Computed values

Cr-Mn-Al compound Cr2Mn4Al3 [P-3m1]; PET-OMat-S (machine-learned potential); elastic constant C44 77.50 GPa; Poisson's ratio (Hill average) 0.251; longitudinal speed of sound in a polycrystal 6.525 km/s; transverse speed of sound in a polycrystal 3.761 km/s; elastic Debye temperature 543.3 K
manganese iron silicide MnFeSi2 [Fm-3m]; PBEsol; elastic constant C44 124.0 GPa; Poisson's ratio (Hill average) 0.292; longitudinal speed of sound in a polycrystal 7.932 km/s; transverse speed of sound in a polycrystal 4.301 km/s; elastic Debye temperature 655.0 K
yttrium indium aluminum nitride YIn2AlN4 [P4/mmm]; SevenNet-l3i5 (machine-learned potential); elastic constant C44 97.81 GPa; Poisson's ratio (Hill average) 0.284; longitudinal speed of sound in a polycrystal 6.802 km/s; transverse speed of sound in a polycrystal 3.736 km/s; elastic Debye temperature 531.2 K
Cu-Fe-Ni compound Cu4Fe3Ni [P-4m2]; SevenNet-l3i5 (machine-learned potential); elastic constant C44 90.76 GPa; Poisson's ratio (Hill average) 0.353; longitudinal speed of sound in a polycrystal 4.990 km/s; transverse speed of sound in a polycrystal 2.378 km/s; elastic Debye temperature 351.8 K
Zn-Pt-Sn compound ZnPtSn [F-43m]; r2SCAN; elastic constant C44 29.95 GPa; Poisson's ratio (Hill average) 0.405; longitudinal speed of sound in a polycrystal 3.788 km/s; transverse speed of sound in a polycrystal 1.517 km/s; elastic Debye temperature 189.9 K
Co4PtFe4 [I4/mmm]; MACE-MPA-0 (machine-learned potential); elastic constant C44 110.2 GPa; Poisson's ratio (Hill average) 0.343; longitudinal speed of sound in a polycrystal 5.011 km/s; transverse speed of sound in a polycrystal 2.451 km/s; elastic Debye temperature 356.2 K
ordered Sn0.375Ge0.3125Si0.3125 [P3m1]; PET-OMat-S+D3(BJ) (machine-learned potential); elastic constant C44 29.66 GPa; Poisson's ratio (Hill average) 0.204; Vickers hardness (empirical estimate) 5.049 GPa; longitudinal speed of sound in a polycrystal 4.344 km/s; transverse speed of sound in a polycrystal 2.649 km/s; elastic Debye temperature 292.2 K
Tl2Te [P-3m1]; PBEsol; elastic constant C44 21.03 GPa; Poisson's ratio (Hill average) 0.283; longitudinal speed of sound in a polycrystal 2.077 km/s; transverse speed of sound in a polycrystal 1.142 km/s; elastic Debye temperature 117.4 K
FeCo4Si2 [R-3m]; PET-OMat-S (machine-learned potential); elastic constant C44 70.03 GPa; Poisson's ratio (Hill average) 0.310; longitudinal speed of sound in a polycrystal 6.598 km/s; transverse speed of sound in a polycrystal 3.461 km/s; elastic Debye temperature 509.1 K
Zr-Ti-V-Co compound ZrTiV3Co [R3m]; PET-OMat-S (machine-learned potential); elastic constant C44 41.02 GPa; Poisson's ratio (Hill average) 0.377; longitudinal speed of sound in a polycrystal 5.548 km/s; transverse speed of sound in a polycrystal 2.463 km/s; elastic Debye temperature 334.9 K
Ni-Cu-Al compound NiCuAl4 [P3m1]; EAM (force field) (remark: doubtful: it relaxed to a cell whose proportions differ from the given one's by over 8%); elastic constant C44 30.70 GPa; Poisson's ratio (Hill average) 0.332; longitudinal speed of sound in a polycrystal 5.538 km/s; transverse speed of sound in a polycrystal 2.777 km/s; elastic Debye temperature 375.7 K
Ni-Rh-Pt compound Ni3RhPt4 [I4/mmm]; SevenNet-l3i5 (machine-learned potential); elastic constant C44 111.5 GPa; Poisson's ratio (Hill average) 0.344; longitudinal speed of sound in a polycrystal 4.638 km/s; transverse speed of sound in a polycrystal 2.260 km/s; elastic Debye temperature 314.9 K